Computed values

TaNbMo2 in Cmm2, (010) surface, 9.2 Å film; hybrid DFT (HSE06); WF 4.74 eV